Compound, Symmetry, Case, Method, Remark, Result
amorphous InGaZnO4 of low density (4.75 g/cm³), -, "O atom (of a hydroxyl; neighbours Ga at 1.92 Å (which has 4 O), In at 2.15 Å (5 O); H at 0.973 Å; 0.97 Å from the defect) at interstitial H (charge +1; as a hydroxyl; nearest metals Ga at 2.6 Å, In at 2.8 Å, Ga at 2.9 Å, Zn at 3.0 Å and Zn at 3.4 Å)", LAK with a full core hole on r2SCAN geometries, such values missed their lab check; a learned potential made the glass, "O K-edge absorption onset shift relative to the same atom without the defect 2.53 eV; O K-edge XANES centroid shift (same atom, with defect minus without) 0.90 eV"
adsorbate-free CoSi₂(111) cut to expose an intact Si-Co-Si sandwich layer, -, "surface Co atom (bonded to 7 Si, and to Si of the adsorbate; 0.4 Å below the adsorbate-free surface's top heavy atom) beside reacted SiF4 (split into F3Si (on Co) and F (on Si)), coverage 0.91 per nm²", RPBE ΔSCF on r2SCAN+rVV10 geometries, "its lab check passed, but had no case like this; its calibration, in a metal, may not carry over; other products may be lower", "Co 2p3/2 binding energy (referenced to the Fermi level, calibrated to one measured line) 778.71 eV"
free pair of neutral lithium and cesium atoms, -, "lowest electronic state found, relative to the separate atoms", scalar-relativistic ωB97M-V, not checked against measurements, potential energy of interaction with the atoms 2.4 Å apart 0.578 eV; potential energy of interaction with the atoms 2.6 Å apart 0.101 eV; potential energy of interaction with the atoms 2.8 Å apart -0.252 eV; potential energy of interaction with the atoms 3 Å apart -0.495 eV
bcc strontium, -, r2SCAN structure, PBEsol + Boltzmann transport with a constant relaxation time, the same calculation in r2SCAN missed its lab check on Hall coefficients for a constant mean free path, ordinary Hall coefficient R0 in the weak-field limit at 295 K (negative for electron-like carriers) 29.5 ×10⁻¹⁰ m³/C
zircon-type hafnium silicate, -, "Va_Si center, charge 0, spin 1, about C1 symmetry", HSE06, "a lower, rearranged state exists; the state is in doubt", net spin magnetization summed over all Hf sites 0.01 electrons; net spin magnetization summed over all O sites 1.99 electrons; net spin magnetization summed over all Si sites 0.00 electrons
"bare α-quartz SiO2(0001), closed by siloxane bridges", -, "reaction SiMe3(NMe2) → SiMe3* + NMe2* (dissociative adsorption), 1.44 nm² cell", r2SCAN+rVV10, -, "zero-point energy correction to the activation energy from the adsorbed state -0.04 eV; change in the transition-state energy on including ZPE, versus separated reactants -0.04 eV; zero-point vibrational energy (ZPVE) correction to the adsorption energy of the reactant before it reacts 0.00 eV"
bilayer of α-In2Se3-type Ga2Se3 (fourfold side up) on α-In2Se3-type Ga2Se3 (fourfold side down) sliding from AbBcA BaCcB to AbBcA CbAaC stacking, -, "sites lettered from the bottom, anions in capitals", r2SCAN+rVV10, not checked against measurements, lattice constant a (taken from the isolated layer and kept fixed) 3.776 angstrom; magnitude of the electrostatic potential step across a lone α-In2Se3-type Ga2Se3 layer on this lattice 1.285 V; change in the potential step ΔV = V(vacuum above) − V(vacuum below) -75.5 mV; switchable 2D polarization (half the absolute change in out-of-plane dipole moment per unit area) 0.334 pC/m; interlayer adhesion energy 16.75 meV/Å^2; 2D elastic stiffness constant C11 of the monolayer 100.3 N/m
a-Si₃N₄ with 4.3 NH₂/nm² and 4.3 NH/nm², -, "reaction ZrCl4 → ZrCl3* + Cl*, 1.16 nm² cell, gas at 10 Pa", transition-state theory on rev-vdW-DF2//r2SCAN+rVV10, this method missed its lab check on sticking probabilities; its edge-sharing tetrahedra may be unusually reactive; one patch of a glass that a learned potential made; the slab has a lower form; with estimated vibrations, log10(k/s⁻¹) from the adsorbed state at 250 °C 0.1
ligand loss from Ir(acac)(CH₃C(O)CC(CH₃)O)* to give Ir(acac)* and CH₃C(O)CC(CH₃)O* on Ir(111), -, acac: acetylacetonate, rev-vdW-DF2, this method puts whole depositions too far uphill, ΔEr (each adsorbed species calculated separately) 0.24 eV
gas-phase dissociative electron attachment e⁻ + Ru(PhEt)(C4H6) → Ru(C4H6)⁻ + PhEt, -, "PhEt: ethylbenzene, ligand: butadiene", ωB97M-V//ωB97X-D3(BJ), not checked against measurements, thermochemical threshold at 0 K 2.83 eV
cubic NiAl (nickel monoaluminide), Pm3̄m, "off-center substitutional C on the Ni site, CsCl type structure, 108-site supercell", r2SCAN, the lone C has another site of nearly the same energy, partial charge on carbon from Bader analysis -2.41 e; shortest carbon-nickel distance 1.94 angstrom; off-center displacement of C 1.14 angstrom; CN(C) 5; relaxation volume ΔV_rel 2.4 Å³; lowest eigenvalue of the elastic dipole tensor 2.2 eV
monoclinic HfO2, P21/c, "Fe on Hf's site, charge -1, spin 5/2, about C1 symmetry, nucleus: O with 1 Fe at 1.96 Å and 2 Hf at 2.02 to 2.11 Å, 1.96 Å from the atom with the most spin", DD-PBE0 on HSE06 geometries, -, a_iso(¹⁷O) -14.3 MHz; ¹⁷O anisotropic hfi parameter (A∥ − a)/2 -2.90 MHz; electric quadrupole interaction constant eQV_zz/h of O-17 -1.58 MHz; N↑ − N↓ in the atom's Voronoi cell 0.146 electrons